DFT results

With r²SCAN-D4//ωB97X-D3(BJ), we obtain for SiH$_{2}$(NiPr$_{2}$)(g) dissociating to SiH$_{2}$(g) and NiPr$_{2}$(g) (remark: not checked against measurements) a bond dissociation energy at 0 K of 3.02 eV.
With PBEsol ΔSCF on r²SCAN+rVV10 geometries, we obtain for an N atom (in C4H10NSi; bonded to 2 C and Si, and to Ru of the surface) of reacted SiH3(NEt2) (split into C4H10NSi (on Ru) and 3 × H (on Ru)) on pristine ruthenium (0001) substrate (areal coverage of 0.99 per square nanometer) (remark: its lab check passed, but had no case like this; other products may be lower) a N 1s BE (vs. E$_{F}$, one-point calibration to experiment) of 398.70 eV.
Calculations on wurtzite-type AlN with lutetium substituted on 41.7% of the cation sites (zero pressure, single Al$_{28}$Lu$_{20}$N$_{48}$ SQS realization, uniform (no nucleation or domain walls) switching through the layered hexagonal structure) with DFT-LDA (remark: the same calculation in r2SCAN+rVV10 missed its lab check; real films switch at far lower fields) yield an intrinsic switching field from the maximum slope of the energy path, forward of 12.0 MV/cm and an intrinsic coercive field from the maximum slope of the switching path, backward of 13.5 MV/cm.
With HSE06 hybrid DFT, we obtain for interstitial Cu in zinc-blende InAs (space group F-43m) (charge +1) (remark: rough, as an atom is too loosely held to be harmonic) a spring constant along the Cu–As axis for each of the 3 nearest As atoms of 2.0 eV/Å², a spring constant along the Cu–In axis for each of the 3 nearest In atoms of 1.6 eV/Å² and a Cu–As stretching force constant for the 4th nearest As atom of -0.2 eV/Å².
Calculations on N at the Σ9 symmetric tilt GB in fcc Cu with boundary plane (221) and tilt axis [1$\bar{1}$0] (interstitial occupancy, solute areal density of 5.21×10¹⁴ cm⁻²) with r2SCAN meta-GGA yield a shortest nitrogen-copper distance of 2.01 Å, a minimum N-N distance of 2.53 Å, a net Bader charge of the N solute atom of -1.08 e and a Δδ$_{n}$ (normal expansion, relative to clean GB) of 0.14 Å.
With scalar-relativistic ωB97M-V, we obtain for the K–Ca pair (neutral atoms, isolated) (lowest state found, referenced to the free atoms) (remark: not checked against measurements) an interatomic potential at 1.8 Å of 8.128 eV, an interatomic potential at 2 Å of 4.874 eV, an interatomic potential at 2.2 Å of 3.192 eV, an interatomic potential at 2.4 Å of 2.260 eV, an interatomic potential at 2.6 Å of 1.674 eV and an interatomic potential at 2.8 Å of 1.158 eV.
Calculations on an O atom (bonded to 3 In and 1 Zn; 3.11 Å from the defect) at an O vacancy (charge +2; the missing O was bonded to 2 In, 1 Ga and 1 Zn; nearest metals Ga at 2.0 Å, In at 2.1 Å, In at 2.5 Å, Zn at 2.6 Å and Zn at 3.2 Å) in amorphous In-Ga-Zn oxide (In:Ga:Zn = 4:2:3) with r2SCAN meta-GGA (remark: not checked against measurements; a learned potential made the glass; without the cell's charged background, about 0.2 eV higher per unit of positive charge; with the core hole its sign may differ) yield an O 1s binding energy shift in the initial-state approximation, relative to the O mean in the pristine film of -0.43 eV and an initial-state chemical shift of the O 1s XPS binding energy from the same atom's defect-free value of 0.06 eV.
With r2SCAN meta-GGA, we obtain for an In atom (bonded to 5 O; 3.90 Å from the defect) at an O vacancy (charge +2; the missing O was bonded to 3 In and 1 Zn; nearest metals In at 2.4 Å, In at 2.6 Å, Zn at 2.6 Å, In at 2.7 Å and In at 3.3 Å) in amorphous InGaZnO_x (In/Ga/Zn molar ratio 4/1/1) (remark: such values missed their lab check, which had only other elements; a learned potential made the glass; the sign means little, as η is near 1) a ¹¹⁵In quadrupolar coupling constant C_Q of -144 MHz and a η (EFG) of 0.90.
Calculations on an ordered monolayer of the alkyne C10H18 (R-C≡CH → RCC* + ½ H2, R = octyl) on pristine (111) facet of Au (coverage 5.49 molecules nm⁻², 2 per surface cell) with rev-vdW-DF2 (remark: this kind of calculation missed its lab check; such changes were mostly too negative; without the herringbone reconstruction) yield a WF shift vs. uncoated substrate of -2.27 eV.
Calculations on an ordered monolayer of C6H6O (R-OH → RO* + H*, R = phenyl, H* on a surface anion) on clean α-Al$_{2}$O$_{3}$(0001) surface (coverage 3.41 molecules nm⁻², 2 per surface cell) with rev-vdW-DF2 (remark: this kind of calculation missed its lab check; such changes were mostly too negative) yield a work function change upon coating (vacuum level shift, no band bending) of 0.09 eV.
With rev-vdW-DF2, we obtain for the reaction CH2CH2I* → CH2ICH* + H* on Mo(110) (remark: this method missed its lab check; a reactant or product has no intact minimum) an E$_{a}$ from the adsorbed reactant of 0.49 eV.
With transition-state theory on rev-vdW-DF2//r²SCAN+rVV10, we obtain for the reaction PH2* + H* → PH* + H2(g) (elimination from an adsorbed fragment; the group's H leaves with the other site's H, and its P atom bonds to that site) at neighbouring atoms of two dimers in one row (Si-PH2 and Si-H) on hydrogen-passivated (2×1) reconstruction of the silicon (001) surface, outside the reaction site (2.36 nm² supercell) (remark: not checked against measurements) a log10 k (k in s⁻¹) at 400 °C of -1.7, a log10 k (k in s⁻¹) at 600 °C of 2.2, a log10 k (k in s⁻¹) at 800 °C of 4.7 and a log10 k (k in s⁻¹) at 1000 °C of 6.4.